Simulation summary

Crystal, Symmetry, Theory, Result
Cd4HgTe5, R3m, PBEsol, Hill-averaged shear modulus G_H 14.44 GPa; VRH Young's modulus 38.89 GPa; elastic stiffness constant C11 65.56 GPa; elastic stiffness constant C12 33.06 GPa; elastic stiffness constant C13 28.64 GPa
Ga6As5Sb, Cm, GFN1-xTB (tight binding), Hill-averaged shear modulus G_H 28.16 GPa; VRH Young's modulus 72.33 GPa; VRH Poisson's ratio 0.284; Vickers hardness (empirical model) 4.252 GPa; aggregate compressional wave velocity V_P 4.285 km/s; polycrystalline transverse sound velocity 2.352 km/s